Simulation summary

We ran MACE-MPA-0 (machine-learned potential) on Mg2CdZnO4 in I-42m (remark: without LO-TO splitting) and found that its highest optical phonon frequency at Γ is 486 1/cm.
When La3PdGe3 in Imm2 is calculated with DFT (PBEsol) (remark: without LO-TO splitting), the highest optical phonon frequency at Γ is 235 1/cm.
When ordered Ta0.5Nb0.5C in #160 is calculated with PET-OMAD-S (machine-learned potential) (remark: without LO-TO splitting), the highest optical phonon frequency at Γ is 715 1/cm.
When Mg3CuAl3Ge2 in #189 is calculated with PET-OMat-S (machine-learned potential) (remark: without LO-TO splitting), the highest optical phonon frequency at Γ is 316 1/cm.
When Sr2Pt2InSn3 in #8 is calculated with DFT (PBEsol) (remark: without LO-TO splitting), the highest optical phonon frequency at Γ is 164 1/cm.
We ran DFT (PBEsol) on ordered W1.5Mo1.5Al in #155 (remark: without LO-TO splitting) and found that its highest optical phonon frequency at Γ is 354 1/cm.
When Pd4Cu3In2 in #12 is calculated with DFT (PBEsol) (remark: without LO-TO splitting), the highest optical phonon frequency at Γ is 208 1/cm.
When SrAgZn2In in #44 is calculated with SevenNet-0 (machine-learned potential) (remark: without LO-TO splitting), the highest optical phonon frequency at Γ is 146 1/cm.
We ran DFT (PBEsol) on Ca5ZnPb3 in #193 (remark: without LO-TO splitting) and found that its highest optical phonon frequency at Γ is 229 1/cm.
We ran DFT (r2SCAN) on Sc2SnO2 in #139 (remark: without LO-TO splitting) and found that its highest optical phonon frequency at Γ is 625 1/cm.
We ran DFT (PBEsol) on YRuSi in #129 (remark: without LO-TO splitting) and found that its highest optical phonon frequency at Γ is 357 1/cm.
When MgCu3Zn2 in #194 is calculated with PET-OMat-S (machine-learned potential) (remark: without LO-TO splitting), the highest optical phonon frequency at Γ is 273 1/cm.
We ran MACE-MPA-0 (machine-learned potential) on ScZr8 in #139 (remark: without LO-TO splitting) and found that its highest optical phonon frequency at Γ is 135 1/cm.
We ran DFT (PBEsol) on ordered Cs1.5Rb1.5Bi in #156 (remark: without LO-TO splitting) and found that its highest optical phonon frequency at Γ is 80 1/cm.
When AgCu6 in R-3 is calculated with PET-MAD-S 1.6 (machine-learned potential) (remark: without LO-TO splitting), the highest optical phonon frequency at Γ is 218 1/cm.
When HfZr2Rh2NiAl3 in #38 is calculated with MACE-MPA-0 (machine-learned potential) (remark: without LO-TO splitting), the highest optical phonon frequency at Γ is 302 1/cm.